Ag2AsS2 (C2/m) was studied in DFT-HSE06, where its theoretical least direct gap equals 2.24 eV.